## V3Al [Pm-3n], Si substituting for Al, 1 in 8
r2SCAN+rVV10 results
remark: doubtful
electronic density of states near the Fermi level (within about 0.4 eV): 1.178 states/eV per atom
near-EF spin polarization: -19.19 %

## intermetallic Au2AgSn [No. 187], arsenic on the tin site (AsSn), substituted fraction x = 1/8
PBE results
electronic density of states near the Fermi level (within about 0.4 eV): 0.434 states/eV per atom

## hafnium titanium nitride (HfTiN2) [No. 164], carbon on the nitrogen site (CN), 12.5% C substitution
LAK results
electronic density of states near the Fermi level (within about 0.4 eV): 0.288 states/eV per atom

## Hf2Sn2S3Te4Se [No. 6]
revPBE results
electronic density of states near the Fermi level (within about 0.4 eV): 0.276 states/eV per atom

## intermetallic Ta3W4 [No. 146], neutral tungsten monovacancy (VW) (site 2 of 2), 35-atom host supercell
PBE results
electronic density of states near the Fermi level (within about 0.4 eV): 0.697 states/eV per atom

## intermetallic Co2Cu3 [No. 166], nickel on the cobalt site (NiCo), 7.14% Ni substitution
PBE results
electronic density of states near the Fermi level (within about 0.4 eV): 0.862 states/eV per atom
near-EF spin polarization: -60.35 %
net spin magnetization integrated over the cell: 20.85 μ_B
largest on-site spin moment: 1.649 μ_B

## iridium molybdenum oxide (IrMoO5) [No. 38]
PBE results
electronic density of states near the Fermi level (within about 0.4 eV): 0.320 states/eV per atom